{"formula": "MgHg3S2Te2", "sg": "Amm2, No. 38", "xc": "r²SCAN", "remark": "without LO-TO splitting", "highest phonon wavenumber at q = 0 (without LO–TO splitting) [1/cm]": 307}
{"formula": "Zn3GaAlSe6", "sg": "R3m, No. 160", "xc": "MACE-MPA-0 (machine-learned potential)", "remark": "without LO-TO splitting", "highest phonon wavenumber at q = 0 (without LO–TO splitting) [1/cm]": 315}
{"formula": "NaAgGe2H6", "sg": "Pm", "xc": "r²SCAN", "remark": "without LO-TO splitting", "highest phonon wavenumber at q = 0 (without LO–TO splitting) [1/cm]": 1944}
{"formula": "Y2CN2O2", "sg": "P-3m1", "case": "on the lattice of Lu2CN2O2", "xc": "GGA-PBEsol", "remark": "without LO-TO splitting", "highest phonon wavenumber at q = 0 (without LO–TO splitting) [1/cm]": 2180}
{"formula": "Zn2Pb2SeS3", "sg": "Pm, No. 6", "xc": "r²SCAN", "remark": "without LO-TO splitting", "highest phonon wavenumber at q = 0 (without LO–TO splitting) [1/cm]": 332}
{"formula": "InGa2N2As", "sg": "Imm2, No. 44", "case": "+1.5% isotropic strain within the (001) plane", "xc": "r²SCAN", "remark": "without LO-TO splitting", "highest phonon wavenumber at q = 0 (without LO–TO splitting) [1/cm]": 527}
{"formula": "TlSiS3", "sg": "P-31m", "case": "+1% biaxial strain in the (0001) plane", "xc": "rVV10", "remark": "without LO-TO splitting", "highest phonon wavenumber at q = 0 (without LO–TO splitting) [1/cm]": 484}
{"formula": "InSnSb", "sg": "P63mc", "case": "+2.4% uniaxial strain along [0001], other dimensions held", "xc": "GGA-PBEsol", "remark": "without LO-TO splitting", "highest phonon wavenumber at q = 0 (without LO–TO splitting) [1/cm]": 133}
{"formula": "SnCuS2", "sg": "Pmna, No. 53", "xc": "PET-OMAD-S (machine-learned potential)", "remark": "without LO-TO splitting", "highest phonon wavenumber at q = 0 (without LO–TO splitting) [1/cm]": 274}
{"formula": "MgFeF6", "sg": "R-3, No. 148", "xc": "GGA-PBEsol", "remark": "without LO-TO splitting", "highest phonon wavenumber at q = 0 (without LO–TO splitting) [1/cm]": 614}
{"formula": "Ta2Ag", "sg": "P4/nmm", "xc": "MACE-MPA-0 (machine-learned potential)", "remark": "without LO-TO splitting", "highest phonon wavenumber at q = 0 (without LO–TO splitting) [1/cm]": 134}
{"formula": "Li2YBiTe4", "sg": "P2/m", "xc": "rev-vdW-DF2", "remark": "without LO-TO splitting", "highest phonon wavenumber at q = 0 (without LO–TO splitting) [1/cm]": 213}
{"formula": "CsRb3Te2", "sg": "P-4m2, No. 115", "xc": "SevenNet-l3i5+D3(BJ) (machine-learned potential)", "remark": "without LO-TO splitting", "highest phonon wavenumber at q = 0 (without LO–TO splitting) [1/cm]": 83}
{"formula": "MgHgZnS3", "sg": "Cm", "xc": "r²SCAN", "remark": "without LO-TO splitting", "highest phonon wavenumber at q = 0 (without LO–TO splitting) [1/cm]": 353}
{"formula": "Mg2Sc2Pt3", "sg": "R-3m, No. 166", "xc": "PET-MAD-S 1.6 (machine-learned potential)", "remark": "without LO-TO splitting", "highest phonon wavenumber at q = 0 (without LO–TO splitting) [1/cm]": 297}
{"formula": "YGa3N4", "sg": "Pmm2, No. 25", "xc": "SevenNet-0 (machine-learned potential)", "remark": "without LO-TO splitting", "highest phonon wavenumber at q = 0 (without LO–TO splitting) [1/cm]": 608}